Simulation summary

diamond cubic Si in Fd-3m, Au on Si's site next to Sb on Si's site, net spin 2 μB at charge 0 and 1 μB at charge -1 by HSE06 (remark: the spin is unsure; such barriers missed their lab check, and real ones can be far lower) => Marcus electron-capture barrier, q = 0 0.07 eV, Marcus activation energy for hole capture by the defect in charge state -1 0.57 eV
c-indium sesquioxide, substitutional phosphorus impurity at the oxygen site, net spin moment: 1 μB for charge +4, 0 μB for charge +3 by HSE06 (remark: it has rearranged away from the named sites; one charge is never the lowest (negative U); one vibration describes it poorly; such barriers missed their lab check, and real ones can be far lower) => Marcus electron-capture barrier, q = +4 0.02 eV
baddeleyite-type hafnium dioxide, substitutional vanadium impurity at the hafnium site, net spin moment: 1 μB for charge 0, 2 μB for charge -1 by DD-r2SCAN (remark: the host also self-traps holes; such barriers missed their lab check, and real ones can be far lower) => Marcus activation energy for hole capture by the defect in charge state -1 0.46 eV
beta-silicon nitride in P6$_3$/m, substitutional germanium impurity at the nitrogen site, 3-fold Si-coordinated N site, mean distance 1.73 Å, total magnetic moment 0 μB for q = +1 and 1 μB for q = 0 by DD-r2SCAN (remark: one charge is never the lowest (negative U); other motions may carry the capture; such barriers missed their lab check, and real ones can be far lower) => Marcus activation energy for hole capture by the defect in charge state 0 1.37 eV
4H-silicon carbide, substitutional iridium impurity at the silicon site, hexagonal Si site, spin moment 0 μB in charge state +1 and 1 μB in charge state 0 by HSE06 (remark: such barriers missed their lab check, and real ones can be far lower) => Marcus electron-capture barrier, q = +1 0.95 eV, classical hole-capture energy barrier from the crossing of the configuration-coordinate curves, initial charge 0 2.04 eV, Marcus activation energy for hole capture by the defect in charge state 0 1.79 eV
low quartz (silicon dioxide), substitutional palladium impurity at the silicon site, net spin moment: 1 μB for charge +1, 2 μB for charge 0 by HISS (remark: the spin is unsure; a lower state was found; such barriers missed their lab check, and real ones can be far lower) => Marcus activation energy for hole capture by the defect in charge state 0 0.00 eV
HfZrO4 in Pc, Mn on Hf's site, net spin 2 μB at charge +1 and 3 μB at charge 0 by HISS (remark: the spin is unsure; may be a broken-symmetry spin state; the host also self-traps holes; such barriers missed their lab check, and real ones can be far lower) => Marcus activation energy for hole capture by the defect in charge state 0 0.00 eV
alpha-gallium(III) nitride, substitutional platinum impurity at the gallium site, net spin moment: 1 μB for charge +2, 2 μB for charge +1 by HSE06 (remark: such barriers missed their lab check, and real ones can be far lower) => Marcus electron-capture barrier, q = +2 2.46 eV, classical hole-capture energy barrier from the crossing of the configuration-coordinate curves, initial charge +1 0.00 eV, Marcus activation energy for hole capture by the defect in charge state +1 0.01 eV
diamond-cubic germanium in Fd$\bar{3}$m, titanium interstitial, net spin moment: 2 μB for charge +2, 3 μB for charge +1 by r2SCAN (remark: one charge would lose its carrier to a band; such barriers missed their lab check, and real ones can be far lower) => Marcus electron-capture barrier, q = +2 0.91 eV, classical hole-capture energy barrier from the crossing of the configuration-coordinate curves, initial charge +1 0.05 eV, Marcus activation energy for hole capture by the defect in charge state +1 0.05 eV
monoclinic IGZO in P2/m, fluorine interstitial, ordered-cation model, N↑ − N↓ equivalent to 1 μB at q = 0 and 0 μB at q = -1 by r2SCAN (remark: from an extrapolated curve; such barriers missed their lab check, and real ones can be far lower) => Marcus electron-capture barrier, q = 0 0.04 eV, classical hole-capture energy barrier from the crossing of the configuration-coordinate curves, initial charge -1 0.20 eV, Marcus activation energy for hole capture by the defect in charge state -1 0.24 eV
wurtzite zinc(II) oxide in P6$_3$mc, oxygen-site vacancy, net spin moment: 1 μB for charge +1, 0 μB for charge 0 by DD-r2SCAN (remark: one charge is never the lowest (negative U); such barriers missed their lab check, and real ones can be far lower) => Marcus electron-capture barrier, q = +1 0.01 eV, classical hole-capture energy barrier from the crossing of the configuration-coordinate curves, initial charge 0 0.17 eV, Marcus activation energy for hole capture by the defect in charge state 0 0.12 eV
wurtzite aluminum nitride in P6$_3$mc, nitrogen-on-aluminum antisite, net spin moment: 1 μB for charge +1, 0 μB for charge 0 by HISS (remark: other motions may carry the capture; such barriers missed their lab check, and real ones can be far lower) => Marcus electron-capture barrier, q = +1 1.22 eV
zinc-blende SiGe in F-43m, interstitial vanadium (V, which isn't a vacancy), an ordered alloy, net spin 2 μB at charge +1 and 1 μB at charge 0, in a metastable form at charge +1 by r2SCAN (remark: the spin is unsure; such barriers missed their lab check, and real ones can be far lower) => Marcus electron-capture barrier, q = +1 0.07 eV, Marcus activation energy for hole capture by the defect in charge state 0 0.63 eV